Compound, Space group, Case, Method, Result
delta-Al₃Ni₂, P3̄m1, "(0001) surface plane, 19.6 Å film", PW91, density of states within about 0.2 eV of the Fermi level 0.261 states/eV per atom
orthorhombic ordered LiTa₀.₅Nb₀.₅O₃, Amm2, -, PBE, bulk modulus 69 GPa
monoclinic BiSbSeTe₂, P2₁/m, "atomically thin sheet, 1 layer", r2SCAN+D3(BJ), hole mass (harmonic mean over directions) 0.667 m_e
triclinic LaB₂O₄Br, P1̄, -, PBE, hole mass (harmonic mean over directions) 1.565 m_e
NbTaS2Se2, P3m1, "As substituting for S (next to 3 Ta), 1 in 8", PBE+D3(BJ), density of states within about 0.4 eV of the Fermi level 0.598 states/eV per atom
orthorhombic Ag₂SnTe₃, Imm2, "(1 0 0) surface plane, 9.1 Å film", PBEsol, surface energy 0.28 J/m2
orthorhombic NiCuZn₂, Pmmm, "(1 1 0) surface plane, 8.4 Å film", PBEsol, work function 4.84 eV
triclinic ordered W₀.₅Mo₀.₅S₁.₇₅Te₀.₂₅, P1, "arsenic substituting for sulfur (site 7 of 7), 1 in 14", GFN1-xTB (tight binding), calculated widest gap near the Fermi level 0.609 eV; calculated gap between filled and empty levels 0.000 eV